Formula; Symmetry; System; Method; Remark; Result
diamond-cubic Ge; -; substitutional Ni dopant (Ni_Ge), ground-state structure at each charge state q; HSE06; the spin is unsure; "lowest principal value of the elastic dipole (positive if it expands the crystal) (charge -1, Fermi level at the valence band top) -9.0 eV; middle principal value of the elastic dipole (positive if it expands the crystal) (charge -1, Fermi level at the valence band top) -3.1 eV; highest principal value of the elastic dipole (positive if it expands the crystal) (charge -1, Fermi level at the valence band top) 3.3 eV"
ZrHfO4; No. 7; pair made of Si incorporated on the Hf sublattice and Ga incorporated on the Hf sublattice (Si_Hf–Ga_Hf), chemically ordered alloy, most stable configuration at every charge state; DD-r2SCAN; not checked against measurements; "lowest principal value of the elastic dipole (positive if it expands the crystal) (charge -1, Fermi level at the valence band top) -9.3 eV; middle principal value of the elastic dipole (positive if it expands the crystal) (charge -1, Fermi level at the valence band top) 8.2 eV; highest principal value of the elastic dipole (positive if it expands the crystal) (charge -1, Fermi level at the valence band top) 13.4 eV"
wurtzite GaN; No. 186; pair made of Zn incorporated on the Ga sublattice and As incorporated on the N sublattice (Zn_Ga–As_N), ground-state structure at each charge state q; r2SCAN; "the spin is unsure; not checked against measurements"; "lowest principal value of the elastic dipole (positive if it expands the crystal) (charge +1, Fermi level at the valence band top) 13.9 eV; middle principal value of the elastic dipole (positive if it expands the crystal) (charge +1, Fermi level at the valence band top) 23.5 eV; highest principal value of the elastic dipole (positive if it expands the crystal) (charge +1, Fermi level at the valence band top) 24.0 eV"
monoclinic Ga2O3; -; pair made of interstitial Li and Fe incorporated on the Ga sublattice (Li_i–Fe_Ga), ground-state structure at each charge state q; r2SCAN; "the pair may not be bound; the supercell may bias an open shell's anisotropy; not checked against measurements"; "lowest principal value of the elastic dipole (positive if it expands the crystal) (charge +2, Fermi level at the valence band top) 0.5 eV; middle principal value of the elastic dipole (positive if it expands the crystal) (charge +2, Fermi level at the valence band top) 6.7 eV; highest principal value of the elastic dipole (positive if it expands the crystal) (charge +2, Fermi level at the valence band top) 9.6 eV"
monoclinic HfO2; P21/c; S on O's site next to a vacancy of O, in its lowest form at each charge; r2SCAN; not checked against measurements; "lowest principal value of the elastic dipole (positive if it expands the crystal) (charge +2, Fermi level at the valence band top) 6.2 eV; middle principal value of the elastic dipole (positive if it expands the crystal) (charge +2, Fermi level at the valence band top) 12.5 eV; highest principal value of the elastic dipole (positive if it expands the crystal) (charge +2, Fermi level at the valence band top) 16.5 eV"
rutile GeO2; No. 136; Pt incorporated on the Ge sublattice (Pt_Ge), ground-state structure at each charge state q; DD-r2SCAN; not checked against measurements; "lowest principal value of the elastic dipole (positive if it expands the crystal) (charge 0) 6.2 eV; middle principal value of the elastic dipole (positive if it expands the crystal) (charge 0) 8.0 eV; highest principal value of the elastic dipole (positive if it expands the crystal) (charge 0) 14.2 eV"
cubic Sc2O3; -; interstitial K (K_i), most stable configuration on the diffusion path; r2SCAN; "a rival form or path lies close; not checked against measurements"; "lowest principal value of the elastic dipole (positive if it expands the crystal) (charge +1, Fermi level at the valence band top) 18.6 eV; middle principal value of the elastic dipole (positive if it expands the crystal) (charge +1, Fermi level at the valence band top) 18.6 eV; highest principal value of the elastic dipole (positive if it expands the crystal) (charge +1, Fermi level at the valence band top) 18.9 eV"
alpha-Al2O3; -; pair made of Cl incorporated on the O sublattice and C incorporated on the Al sublattice (Cl_O–C_Al), ground-state structure at each charge state q; r2SCAN; not checked against measurements; "lowest principal value of the elastic dipole (positive if it expands the crystal) (charge 0) 14.5 eV; middle principal value of the elastic dipole (positive if it expands the crystal) (charge 0) 17.8 eV; highest principal value of the elastic dipole (positive if it expands the crystal) (charge 0) 25.6 eV"
cubic ZrN; -; pair made of a missing Zr atom and Cu incorporated on the Zr sublattice (V_Zr–Cu_Zr), most stable configuration on the diffusion path; r2SCAN; not checked against measurements; "lowest principal value of the elastic dipole (positive if it expands the crystal) -2.7 eV; middle principal value of the elastic dipole (positive if it expands the crystal) -1.4 eV; highest principal value of the elastic dipole (positive if it expands the crystal) -1.3 eV"
zinc-blende GaP; No. 216; pair made of a missing Ga atom and N incorporated on the P sublattice (V_Ga–N_P), ground-state structure at each charge state q; HSE06; not checked against measurements; "lowest principal value of the elastic dipole (positive if it expands the crystal) (charge -2, Fermi level at the valence band top) -18.9 eV; middle principal value of the elastic dipole (positive if it expands the crystal) (charge -2, Fermi level at the valence band top) -13.7 eV; highest principal value of the elastic dipole (positive if it expands the crystal) (charge -2, Fermi level at the valence band top) -5.7 eV"
zircon-type HfSiO4; -; pair made of P incorporated on the Si sublattice and F incorporated on the O sublattice (P_Si–F_O), ground-state structure at each charge state q; r2SCAN; not checked against measurements; "lowest principal value of the elastic dipole (positive if it expands the crystal) (charge -4, Fermi level at the valence band top) 17.7 eV; middle principal value of the elastic dipole (positive if it expands the crystal) (charge -4, Fermi level at the valence band top) 26.1 eV; highest principal value of the elastic dipole (positive if it expands the crystal) (charge -4, Fermi level at the valence band top) 35.4 eV"
C; Fd-3m; Se on C's site next to a vacancy of C, in the lowest form on its migration path; r2SCAN; "depends on the cell's size; a rival form or path lies close; this method missed its lab check"; "lowest principal value of the elastic dipole (positive if it expands the crystal) (charge 0) -19.3 eV; middle principal value of the elastic dipole (positive if it expands the crystal) (charge 0) 31.4 eV; highest principal value of the elastic dipole (positive if it expands the crystal) (charge 0) 31.4 eV"
rock-salt MgO; -; pair made of Sc incorporated on the Mg sublattice and B incorporated on the Mg sublattice (Sc_Mg–B_Mg), ground-state structure at each charge state q; HSE06; not checked against measurements; "lowest principal value of the elastic dipole (positive if it expands the crystal) (charge 0) 1.2 eV; middle principal value of the elastic dipole (positive if it expands the crystal) (charge 0) 12.2 eV; highest principal value of the elastic dipole (positive if it expands the crystal) (charge 0) 20.7 eV"
zinc-blende GaAs; No. 216; pair made of Se incorporated on the As sublattice and Cu incorporated on the Ga sublattice (Se_As–Cu_Ga), ground-state structure at each charge state q; r2SCAN; -; "lowest principal value of the elastic dipole (positive if it expands the crystal) (charge 0) -5.3 eV; middle principal value of the elastic dipole (positive if it expands the crystal) (charge 0) 0.3 eV; highest principal value of the elastic dipole (positive if it expands the crystal) (charge 0) 0.4 eV"
4H-SiC; P63mc; Be on Si's site next to Sc on Si's site, in its lowest form at each charge; HSE06; not checked against measurements; "lowest principal value of the elastic dipole (positive if it expands the crystal) (charge -2, Fermi level at the valence band top) 8.0 eV; middle principal value of the elastic dipole (positive if it expands the crystal) (charge -2, Fermi level at the valence band top) 12.6 eV; highest principal value of the elastic dipole (positive if it expands the crystal) (charge -2, Fermi level at the valence band top) 13.3 eV"
Cu2O; Pn-3m; N on O's site next to N on O's site, in its lowest form at each charge; DD-r2SCAN; "the spin is unsure; the supercell may bias an open shell's anisotropy; not checked against measurements"; "lowest principal value of the elastic dipole (positive if it expands the crystal) (charge 0) -2.9 eV; middle principal value of the elastic dipole (positive if it expands the crystal) (charge 0) -2.7 eV; highest principal value of the elastic dipole (positive if it expands the crystal) (charge 0) -0.9 eV"